r²SCAN+rVV10 predicts that the etch step (*Si)2SiCl2 + Cl2(g) → (*Si)SiCl3 + *SiCl (Cl2 breaking the Si-Si back bond; once the site has reacted with 1 Cl2) on Si(111) with a full layer of Cl, one on each top Si atom (cell area 1.15 nm²) (remark: a ligand bridges two atoms, which the equation doesn't show; an adsorbed atom starts beneath the surface; includes the strain of a crowded layer; other bonds change too) has a ZPE correction to the reaction energy (separated reactants → product) of 0.01 eV. r²SCAN+rVV10 gives the reaction BH3(g) → BH2* + H* (dissociative adsorption; BH2 goes to the Ge atom and H to the Si atom) at two neighbouring rebonded atoms at a step's foot (bare Si and bare Ge) on otherwise H-terminated Si(001)-(2×1) with rebonded SB steps (surface supercell of 4.73 nm²) a ZPE correction to the reaction energy, separated reactants → product of 0.08 eV.